DFT results

[GGA-PBEsol] Nb2AlC MAX phase, biaxially strained by +2% in the (11-20) plane, cell otherwise fixed: electronic DOS in a window of about ±0.2 eV centered on the Fermi energy = 0.418 states/eV per atom, strain energy Es = 14.53 meV/atom, average in-plane stress (tensile positive) = 7.915 GPa
[GGA-PBE] orthorhombic Ag11CuSn4 (#38): electronic DOS in a window of about ±0.4 eV centered on the Fermi energy = 0.273 states/eV per atom
[GGA-PBE] rhombohedral Pb4MgSe3Te2 (#160): enthalpy of formation = -0.59 eV/atom
[GGA-PBE] tetragonal GaBP2 (#115), Pmm2 ordering, 67% unlike pairs: energy difference ΔE with respect to the P-4m2 ordered configuration = 13.85 meV/atom